Simulation summary

[LDA] InGa4P5 (R3m): calculated density = 4.413 g/cm³, mean nearest-neighbor separation = 2.349 Å, unit-cell edge length a = 3.875 Å, unit-cell edge length c = 47.62 Å, P-site bond length averaged over the 4 nearest neighbours = 2.377 Å
[PBEsol] CPb3 (P-4m2): calculated density = 9.781 g/cm³, mean nearest-neighbor separation = 2.538 Å, unit-cell edge length a = 3.562 Å, unit-cell edge length c = 8.479 Å, avg. 1NN shell distance (Pb site) = 2.808 Å
[PBEsol] Au (gold): calculated density = 19.24 g/cm³, mean nearest-neighbor separation = 2.886 Å, unit-cell edge length a = 4.082 Å, Au-site bond length averaged over the 12 nearest neighbours = 2.886 Å; vs expt.: density = 19.3 g/cm³ (pure), a = 4.09 Å (fcc)
[PBEsol] cubic CsPbF3 (Pm-3m), +0.75% uniaxial strain along [001]: calculated density = 5.918 g/cm³, mean nearest-neighbor separation = 2.602 Å, shortest bond length from Pb to its first coordination sphere = 2.399 Å, maximum first-shell bond length around lead = 2.420 Å, strain averaged over the two transverse directions = -0.132 %; vs expt.: unstrained CsPbF3 (Pm-3m): density = 6 g/cm³
[PBE] MnCuHg2 (P4/mmm): calculated density = 12.24 g/cm³, mean nearest-neighbor separation = 2.827 Å, unit-cell edge length a = 3.157 Å, unit-cell edge length c = 7.073 Å, Hg-site bond length averaged over the 12 nearest neighbours = 2.951 Å
[PBEsol] C14 Laves phase Fe2Nb (remark: doubtful): calculated density = 9.188 g/cm³, mean nearest-neighbor separation = 2.459 Å, unit-cell edge length a = 4.700 Å, unit-cell edge length c = 7.732 Å, Nb-site bond length averaged over the 16 nearest neighbours = 2.790 Å; vs expt.: a = 4.83, c = 7.88 Å (C14 (MgZn2 type))
[PBEsol] Zr2CN (C2/c): calculated density = 7.040 g/cm³, mean nearest-neighbor separation = 2.299 Å, unit-cell edge length a = 6.520 Å, b = 13.05 Å, unit-cell edge length c = 5.656 Å, ∠(a, c) of the conventional cell = 125.2 deg
[r2SCAN+D3(BJ)] GaB7P8 (Pmm2): calculated density = 2.379 g/cm³, mean nearest-neighbor separation = 1.878 Å, unit-cell edge length a = 3.273 Å, b = 14.65 Å, unit-cell edge length c = 5.723 Å, Ga-site bond length averaged over the 3 nearest neighbours = 2.042 Å
[PBE] SnZn5S3Se3 (P3m1): calculated density = 4.537 g/cm³, mean nearest-neighbor separation = 2.441 Å, unit-cell edge length a = 3.986 Å, unit-cell edge length c = 20.71 Å, Sn-site bond length averaged over the 4 nearest neighbours = 2.808 Å
[PBE] CoPtNi2 (C2/m): calculated density = 12.56 g/cm³, mean nearest-neighbor separation = 2.530 Å, unit-cell edge length a = 8.499 Å, b = 2.633 Å, unit-cell edge length c = 4.465 Å, ∠(a, c) of the conventional cell = 100.7 deg
[r2SCAN+D3(BJ)] MgSnO2 (Pmm2), Pmm2 order with 67% unlike pairs: calculated density = 4.392 g/cm³, mean nearest-neighbor separation = 2.033 Å, unit-cell edge length a = 5.451 Å, b = 5.457 Å, unit-cell edge length c = 8.897 Å
[PBE+D3(BJ)] PtNbS2Se2 (P3m1): calculated density = 7.302 g/cm³, mean nearest-neighbor separation = 2.481 Å, unit-cell edge length a = 3.403 Å, unit-cell edge length c = 11.57 Å, Pt-site bond length averaged over the 6 nearest neighbours = 2.488 Å
[PBEsol] PbSi4C3Ge2 (I-4m2): calculated density = 5.338 g/cm³, mean nearest-neighbor separation = 2.078 Å, unit-cell edge length a = 3.480 Å, unit-cell edge length c = 25.72 Å, Pb-site bond length averaged over the 4 nearest neighbours = 2.278 Å
[PBEsol] Lu2MgSnO6 (P4/mmm): calculated density = 8.304 g/cm³, mean nearest-neighbor separation = 2.047 Å, unit-cell edge length a = 3.859 Å, unit-cell edge length c = 7.911 Å, Lu-site bond length averaged over the 12 nearest neighbours = 2.766 Å
[PBE] Hf2ZrNbO8 (Pmm2): calculated density = 8.276 g/cm³, mean nearest-neighbor separation = 2.067 Å, unit-cell edge length a = 3.595 Å, b = 3.595 Å, unit-cell edge length c = 10.39 Å, Nb-site bond length averaged over the 4 nearest neighbours = 2.047 Å
[r2SCAN] Be2Pd3 (Fmmm): calculated density = 9.401 g/cm³, mean nearest-neighbor separation = 2.388 Å, unit-cell edge length a = 3.928 Å, b = 3.933 Å, unit-cell edge length c = 15.43 Å, Be-site bond length averaged over the 12 nearest neighbours = 2.538 Å